First-principles data

r²SCAN molecular dynamics predicts that one impact of a neutral 75 eV Ar atom on rearranged form of bare β-Si3N4(0001) (incident along the normal, aimed at a point 0.1 Å from the highest Si atom, on a line that passes 0.10 Å from Si 0.6 Å below the top and 1.66 Å from N at the top, slab at 0 K, depths below the host's highest atom, negative above it) (remark: the slab is thin for this impact; one trajectory, not a mean) has a projectile depth after 0.7 fs of -3.17 Å, a projectile depth after 4.1 fs of -2.52 Å, a projectile depth after 7.5 fs of -1.87 Å, a projectile depth after 11 fs of -1.22 Å, a projectile depth after 14.7 fs of -0.59 Å and a projectile depth after 15.7 fs of -0.47 Å.

r²SCAN molecular dynamics gives one impact of a neutral 50 eV Ar atom on Si(100)-(2×1):Br with one Br per dimer Si atom (incident 75° off normal, on a line 1.18 Å from Br 2.1 Å above the top and 0.66 Å from Br 2.1 Å above the top, slab at 0 K, depth measured down from the highest host atom, negative above it) (remark: one trajectory, not a mean) a projectile depth after 164.8 fs of -6.10 Å.

r²SCAN molecular dynamics gives one impact of a neutral 50 eV Ar atom on a-SiO2, 2.1 –OSiMe3 + 2.1 –OH per nm² (perpendicular incidence, aimed 0.1 Å off the highest Si atom, path 1.55 Å from H (1.8 Å above the top) and 1.67 Å from H (1.9 Å above the top), substrate at 0 K, depths from the host's highest atom, positive downward, negative above) (remark: one trajectory, not a mean; a learned potential made the glass) a projectile depth after 0.8 fs of -4.37 Å, a projectile depth after 5 fs of -3.72 Å, a projectile depth after 9.2 fs of -3.07 Å, a projectile depth after 13.4 fs of -2.43 Å, a projectile depth after 17.8 fs of -1.81 Å and a projectile depth after 23.5 fs of -1.19 Å.